Simulation summary

When substitutional manganese on the gallium site next to substitutional indium on the gallium site (Mn_Ga–In_Ga) in gallium nitride (charge -1, spin 5/2, about Cs symmetry, nucleus: Ga with 4 N at 1.90 to 1.96 Å, 3.18 Å from the atom with the most spin, mean of 2 alike) is calculated with r2SCAN on HSE06 geometries (remark: the isotropic part lacks core polarization; in a test radical the isotropic part was over 25% off the all-electron value), the isotropic hyperfine parameter a(⁶⁹Ga) is 10.2 MHz and the anisotropic part (A∥ − a_iso)/2 of the ⁶⁹Ga hyperfine interaction is 0.51 MHz. We ran HSE06 on a hydrogen interstitial defect next to a phosphorus vacancy (H_i–V_P) in gallium phosphide (charge +1, spin 1/2, about Cs symmetry, nucleus: Ga with 4 P at 2.36 Å, 3.86 Å from the atom with the most spin) (remark: this charge is never the stable one; the isotropic part lacks core polarization) and found that its isotropic hyperfine parameter a(⁶⁹Ga) is 87.8 MHz and its anisotropic part (A∥ − a_iso)/2 of the ⁶⁹Ga hyperfine interaction is 5.31 MHz. We ran PBEsol on HSE06 geometries on substitutional rhenium on the gallium site (Re_Ga) in beta-gallium oxide (charge +2, spin 1, on the Ga site with 6 O at a mean 2.00 Å, about C1 symmetry, nucleus: Ga with 6 O at 1.90 to 2.19 Å, 3.18 Å from the atom with the most spin) (remark: the isotropic part lacks core polarization) and found that its isotropic hyperfine parameter a(⁶⁹Ga) is 73.5 MHz and its anisotropic part (A∥ − a_iso)/2 of the ⁶⁹Ga hyperfine interaction is 1.90 MHz.